Computed values

| formula | system | theory | ⁶⁹Ga quadrupole coupling constant [MHz] | Voronoi atomic spin population ρ [electrons] |
|---|---|---|---|---|
| hexagonal gallium nitride | nearest-neighbor Zn(Ga)–As(N) pair, charge 0, spin 1/2, about Cs symmetry, nucleus: Ga with 3 N at 1.92 to 1.93 Å and 1 As at 2.29 Å, 2.29 Å from the atom with the most spin | r²SCAN on HSE06 geometries | 14.3 | 0.009 |